| formula | system | method | remark | Zn 2p3/2 final-state shift vs. the substrate line [eV] |
|---|---|---|---|---|
| hydroxylated wurtzite ZnO(0001) (5.6 bridging OH/nm²) | Zn atom (in C2H5O3Zn; bonded to C, and to 2 O of the surface) of the adsorbed product of the step O-ZnEt* + O3 → O-Zn(CH2CH2-OOOH)* (earlier: ZnEt2 binds at O-H and loses Et as C2H6), coverage 0.92 per nm² | r2SCAN ΔSCF on r2SCAN+rVV10 geometries | its lab check passed, but had no case like this; the slab has an unscreened polarization field; the product may have lower forms | -0.09 |